Crystal	Space group	Theory	Nearest-neighbour bond length d(Er–Te) [angstrom]	Nearest-neighbour bond length d(Pm–Te) [angstrom]	Nearest-neighbour bond length d(K–Te) [angstrom]
monoclinic K<sub>2</sub>PmErTe<sub>4</sub> (potassium promethium erbium telluride)	P2/m	r2SCAN+rVV10	3.08	3.15	3.45